Simulation summary

aqueous-phase conversion of [Ga(H2O)6]³⁺ to [Ga(C3H2O4)(H2O)4]⁺ by uptake of C3H2O4²⁻ and loss of 2 H2O, ligand, in any protonation state: malonate; ωB97M-V/SMD//B3LYP-D4 with no outer waters (remark: this method missed its lab check; the method's mean absolute error on like measurements is 8.1 log units); common logarithm of the equilibrium binding constant at 25 °C 24.9; ΔrG° at 25 °C -142.3 kJ/mol
dissociative electron attachment to gas-phase Rh(CO)4 producing Rh(CO)3⁻ and CO; PBE0-D3(BJ)//ωB97X-D3(BJ) (remark: not checked against measurements); thermochemical threshold at 0 K -1.27 eV